ordered GaTe0.5Se0.5 (P3m1, trigonal) by rev-vdW-DF2 -> heat of formation -0.42 eV atom⁻¹
Pd4LiAg2 intermetallic (Immm, orthorhombic) by HSE06 -> heat of formation -0.21 eV atom⁻¹
ordered Ta1.5Nb1.5W2Mo2 (Amm2, orthorhombic), Amm2 site ordering, fraction of unlike pairs = 50% by PET-OMat-S (machine-learned potential) -> heat of formation -0.05 eV atom⁻¹
V3ReS6Se2 (Imm2, orthorhombic) by mBEEF (remark: doubtful: it includes the strain energy of another functional's geometry) -> heat of formation -0.75 eV atom⁻¹
magnesium titanium boride MgTi2B6 (P6/mmm, hexagonal) by SCAN (remark: doubtful: it includes the strain energy of another functional's geometry) -> heat of formation -0.73 eV atom⁻¹
copper lanthanum yttrium sulfide Cu2LaYS4 (I-4m2, tetragonal) by PET-MAD-S 1.6 (machine-learned potential) -> heat of formation -1.45 eV atom⁻¹
lanthanum ruthenium iron silicide LaRuFeSi2 (I-4m2, tetragonal) by AM05 (remark: doubtful: it includes the strain energy of another functional's geometry) -> heat of formation -0.75 eV atom⁻¹
AgAu2CuIn2 intermetallic (P3m1, trigonal) by PBEsol -> heat of formation -0.03 eV atom⁻¹